Calculated properties

crystal; space group; case; functional; remark; result
silicon; -; carbon interstitial adjacent to carbon on a lattice site, in its lowest form at each charge; hybrid DFT (HSE06); -; "minimum eigenvalue of the elastic dipole tensor P(q = -1), electron chemical potential at the VBM (positive for a defect that expands the host) -11.5 eV; middle of the three eigenvalues of the elastic dipole P, charge state q = -1, Fermi level pinned at the VBM, P > 0 for expansion -11.3 eV; P1 in the -1 charge state for EF = Ev (elastic dipole principal values ordered P1 ≥ P2 ≥ P3, positive for dilatation of the crystal) 6.4 eV"
alpha-MoSi2; I4/mmm; Sc on Mo's site; DFT (PBEsol); not checked against measurements; "lowest eigenvalue of the elastic dipole tensor (positive for lattice expansion) 6.3 eV; intermediate principal elastic dipole component (sign convention: positive = expansive) 6.3 eV; largest principal value of the elastic dipole tensor (positive for lattice expansion) 13.8 eV"
beta-silicon nitride; -; hafnium dopant on a silicon site, in its lowest form at each charge; DFT (r2SCAN); "the supercell may bias an open shell's anisotropy; not checked against measurements"; "minimum eigenvalue of the elastic dipole tensor P(q = -1), electron chemical potential at the VBM (positive for a defect that expands the host) 13.0 eV; middle of the three eigenvalues of the elastic dipole P, charge state q = -1, Fermi level pinned at the VBM, P > 0 for expansion 25.3 eV; P1 in the -1 charge state for EF = Ev (elastic dipole principal values ordered P1 ≥ P2 ≥ P3, positive for dilatation of the crystal) 27.8 eV"
gallium(III) phosphide; -; phosphorus–gallium divacancy, in its lowest form at each charge; DFT (r2SCAN); not checked against measurements; "minimum eigenvalue of the elastic dipole tensor P(q = +1), electron chemical potential at the VBM (positive for a defect that expands the host) -0.9 eV; middle of the three eigenvalues of the elastic dipole P, charge state q = +1, Fermi level pinned at the VBM, P > 0 for expansion 1.4 eV; P1 in the +1 charge state for EF = Ev (elastic dipole principal values ordered P1 ≥ P2 ≥ P3, positive for dilatation of the crystal) 5.4 eV"
gallium(III) nitride; -; silver dopant on a gallium site, in its lowest form at each charge; DD-r²SCAN; not checked against measurements; "P_min (q = 0), lowest principal value of the elastic dipole tensor Pij (P > 0 for expansion) 8.1 eV; intermediate principal elastic dipole component, charge 0 (sign convention: positive = expansive) 8.1 eV; elastic dipole tensor, max. principal value (q = 0, > 0 for expansion) 12.9 eV"
MnP-type nickel monosilicide; -; sulfur dopant on a silicon site; RPBE; not checked against measurements; "lowest eigenvalue of the elastic dipole tensor (positive for lattice expansion) 1.6 eV; intermediate principal elastic dipole component (sign convention: positive = expansive) 2.0 eV; largest principal value of the elastic dipole tensor (positive for lattice expansion) 2.8 eV"
zinc-blende InP; F-43m; vacancy of In next to a vacancy of P, in its lowest form at each charge; DFT (r2SCAN); -; "P_min (q = 0), lowest principal value of the elastic dipole tensor Pij (P > 0 for expansion) -3.1 eV; intermediate principal elastic dipole component, charge 0 (sign convention: positive = expansive) -0.1 eV; elastic dipole tensor, max. principal value (q = 0, > 0 for expansion) -0.1 eV"
α-quartz silicon dioxide; -; vacant oxygen site adjacent to a magnesium dopant on a silicon site, in its lowest form at each charge; DFT (r2SCAN); not checked against measurements; "P_min (q = 0), lowest principal value of the elastic dipole tensor Pij (P > 0 for expansion) -5.8 eV; intermediate principal elastic dipole component, charge 0 (sign convention: positive = expansive) 3.4 eV; elastic dipole tensor, max. principal value (q = 0, > 0 for expansion) 8.3 eV"
magnesia; -; palladium dopant on a magnesium site, in its lowest form at each charge; DFT (r2SCAN); "the supercell may bias an open shell's anisotropy; not checked against measurements"; "minimum eigenvalue of the elastic dipole tensor P(q = -1), electron chemical potential at the VBM (positive for a defect that expands the host) 8.1 eV; middle of the three eigenvalues of the elastic dipole P, charge state q = -1, Fermi level pinned at the VBM, P > 0 for expansion 8.1 eV; P1 in the -1 charge state for EF = Ev (elastic dipole principal values ordered P1 ≥ P2 ≥ P3, positive for dilatation of the crystal) 16.4 eV"
4H-SiC; P63mc; F on C's site next to P on Si's site, in its lowest form at each charge; DFT (r2SCAN); not checked against measurements; "minimum eigenvalue of the elastic dipole tensor P(q = +1), electron chemical potential at the VBM (positive for a defect that expands the host) 0.1 eV; middle of the three eigenvalues of the elastic dipole P, charge state q = +1, Fermi level pinned at the VBM, P > 0 for expansion 8.9 eV; P1 in the +1 charge state for EF = Ev (elastic dipole principal values ordered P1 ≥ P2 ≥ P3, positive for dilatation of the crystal) 16.1 eV"
gallium(III) arsenide; -; phosphorus interstitial, in the lowest form on its migration path; hybrid DFT (HSE06); the same calculation in r2SCAN missed its lab check; "minimum eigenvalue of the elastic dipole tensor P(q = -1), electron chemical potential at the VBM (positive for a defect that expands the host) 6.5 eV; middle of the three eigenvalues of the elastic dipole P, charge state q = -1, Fermi level pinned at the VBM, P > 0 for expansion 9.6 eV; P1 in the -1 charge state for EF = Ev (elastic dipole principal values ordered P1 ≥ P2 ≥ P3, positive for dilatation of the crystal) 16.1 eV"
bixbyite indium(III) oxide; No. 206; yttrium dopant on an indium site, in its lowest form at each charge; DD-r²SCAN; "the supercell may bias an open shell's anisotropy; not checked against measurements"; "minimum eigenvalue of the elastic dipole tensor P(q = +1), electron chemical potential at the VBM (positive for a defect that expands the host) 4.4 eV; middle of the three eigenvalues of the elastic dipole P, charge state q = +1, Fermi level pinned at the VBM, P > 0 for expansion 9.1 eV; P1 in the +1 charge state for EF = Ev (elastic dipole principal values ordered P1 ≥ P2 ≥ P3, positive for dilatation of the crystal) 10.7 eV"